First-principles data

GGA-PBE gives a (10-10) film of Pd (about 14 Å thick, with Rh for the outermost Pd) (remark: doubtful) a net magnetic moment μ of 0.13 μ_B/atom. r2SCAN meta-GGA gives trigonal RuCoNi in P3m1, no. 156 a net magnetic moment μ of 0.92 μ_B/atom.